DFT results

Crystal & Case & Theory & Remark & Result \\
\hline
gas-phase reaction ZnCl2 → ZnCl + Cl & - & CCSD(T)//PBE0-D3(BJ) & - & reaction enthalpy at 298 K 431.9 kJ/mol \\
gas-phase reaction Co(acac)2 → Co(acac)(CH3) + CH3C(O)CHCO & acac: acetylacetonate & r²SCAN-D4//PBE0-D3(BJ) & not checked against measurements & reaction enthalpy at 298 K 301.5 kJ/mol \\
gas-phase reaction WO2I2 + H2 → WO2HI + HI & - & ωB97M(2)//PBE0-D3(BJ) & not checked against measurements & reaction enthalpy at 298 K 126.4 kJ/mol \\
the gas-phase oxidative addition Ir(MeCp) + CH4 → IrH(MeCp)(CH3) & - & PBE0-D3(BJ)//ωB97X-D3(BJ) & the same calculation in ωB97M-V missed its lab check on transition metals' reaction enthalpies; strong spin-orbit coupling is left out & reaction enthalpy at 298 K -216.0 kJ/mol \\
gas-phase reaction CH3C(CH3)C(CH3)CH3 → dmbd + H2 & dmbd: 2,3-dimethylbutadiene & r²SCAN-D4//PBE0-D3(BJ) & not checked against measurements & reaction enthalpy at 298 K 114.4 kJ/mol \\
gas-phase reaction Al(NMe2)3 + H2S → Al(NMe2)2(SH) + HNMe2 & - & CCSD(T)//PBE0-D3(BJ) & not checked against measurements & reaction enthalpy at 298 K -25.8 kJ/mol \\
gas-phase reaction PhMe → cyclo[CCHCHCHCHCH] + CH3 & - & optB88-vdW//PBE0-D3(BJ) & not checked against measurements & reaction enthalpy at 298 K 415.2 kJ/mol \\
gas-phase reaction CF3CHCHC(CF3)O → CF2CHCHC(CF3)O + F & - & RPBE//PBE0-D3(BJ) & not checked against measurements & reaction enthalpy at 298 K 391.2 kJ/mol \\
the gas-phase reaction HfBr4 + H2S → HfBr3(SH) + HBr & - & PBE0-D3(BJ) & not checked against measurements & reaction enthalpy at 298 K 62.0 kJ/mol; reaction entropy at 298 K and 1 bar 22 J/(mol K) \\
the gas-phase reaction Zr(OMe)4 + HF → ZrF(OMe)3 + MeOH & - & r²SCAN-D4//PBE0-D3(BJ) & not checked against measurements & reaction enthalpy at 298 K -51.6 kJ/mol \\
gas-phase reaction CH3I → CH3 + I & - & RPBE//PBE0-D3(BJ) & - & reaction enthalpy at 298 K 213.7 kJ/mol \\
gas-phase reaction WOF2 → WOF + F & - & r²SCAN-D4//PBE0-D3(BJ) & - & reaction enthalpy at 298 K 587.0 kJ/mol \\
the gas-phase silylation IrCl3 + Si2H6 → Ir(SiH3)Cl2 + SiH3Cl & - & ωB97M-V//ωB97X-D3(BJ) & not checked against measurements; strong spin-orbit coupling is left out & reaction enthalpy at 298 K -186.9 kJ/mol; Gibbs energy of reaction at 100 °C and 1 bar -188.4 kJ/mol; Gibbs energy of reaction at 200 °C and 1 bar -188.5 kJ/mol; Gibbs energy of reaction at 300 °C and 1 bar -188.4 kJ/mol; Gibbs energy of reaction at 400 °C and 1 bar -188.3 kJ/mol \\
gas-phase reaction Si(NiPr2)(OMe)3 → Si(NHiPr)(OMe)3 + propene & - & r²SCAN-D4//PBE0-D3(BJ) & not checked against measurements & reaction enthalpy at 298 K 61.3 kJ/mol \\
gas-phase reaction Hf(CH3O)3Cp + SiH(NH2)3 → HfH(CH3O)2Cp + Si(NH2)3(OCH3) & second reactant: a molecular model of a hydride on nitride; surface modeled: silicon nitride & ωB97M-V//ωB97X-D3(BJ) & not checked against measurements & reaction enthalpy at 298 K 27.9 kJ/mol; Gibbs energy of reaction at 100 °C and 1 bar 29.4 kJ/mol; Gibbs energy of reaction at 200 °C and 1 bar 29.3 kJ/mol; Gibbs energy of reaction at 300 °C and 1 bar 29.1 kJ/mol; Gibbs energy of reaction at 400 °C and 1 bar 28.7 kJ/mol \\
the gas-phase reaction Ni(MeCp)2 + NH3 → Ni(MeCp)(NH2) + MeCpH & - & r²SCAN-D4//PBE0-D3(BJ) & not checked against measurements & reaction enthalpy at 298 K 124.2 kJ/mol \\
gas-phase reaction AlH3(NEtMe2) + H2O → AlH2(OH)(NEtMe2) + H2 & - & PBE0-D3(BJ) & not checked against measurements & reaction enthalpy at 298 K -112.1 kJ/mol; reaction entropy at 298 K and 1 bar -30 J/(mol K) \\
the gas-phase reaction Zr(OMe)3(OiPr) → Zr(OH)(OMe)3 + propene & - & PBE0-D3(BJ) & not checked against measurements & reaction enthalpy at 298 K 78.2 kJ/mol; reaction entropy at 298 K and 1 bar 191 J/(mol K) \\
the gas-phase ligand exchange RhCl(CO)2 + AlH(CH3)2 → RhH(CO)2 + Al(CH3)2Cl & - & PW6B95-D3(BJ)//ωB97X-D3(BJ) & not checked against measurements & reaction enthalpy at 298 K -88.7 kJ/mol \\
gas-phase reaction POF3 → PF3 + O & - & rev-vdW-DF2//PBE0-D3(BJ) & not checked against measurements & reaction enthalpy at 298 K 553.6 kJ/mol \\
gas-phase reaction Ge(OiPr)4 + NH3 → Ge(NH2)(OiPr)3 + iPrOH & - & ωB97M(2)//PBE0-D3(BJ) & not checked against measurements & reaction enthalpy at 298 K 32.0 kJ/mol \\
gas-phase oxidative addition Ir(MeCp) + SiH4 → IrH(MeCp)(SiH3) & - & ωB97M-V//ωB97X-D3(BJ) & this method missed its lab check on transition metals' reaction enthalpies; strong spin-orbit coupling is left out & reaction enthalpy at 298 K -301.4 kJ/mol; Gibbs energy of reaction at 100 °C and 1 bar -243.3 kJ/mol; Gibbs energy of reaction at 200 °C and 1 bar -227.4 kJ/mol; Gibbs energy of reaction at 300 °C and 1 bar -211.5 kJ/mol; Gibbs energy of reaction at 400 °C and 1 bar -195.9 kJ/mol \\
gas-phase reaction Ti(NHMe)(OMe)3 → TiH(OMe)3 + HN=CH2 & - & ωB97M(2)//PBE0-D3(BJ) & not checked against measurements & reaction enthalpy at 298 K 192.3 kJ/mol \\
protonolysis reaction Al(CH3)2Cl(g) + N2H4(g) → Al(NH2NH)(CH3)Cl(g) + CH4(g) & - & PW6B95-D3(BJ)//ωB97X-D3(BJ) & - & reaction enthalpy at 298 K -106.8 kJ/mol \\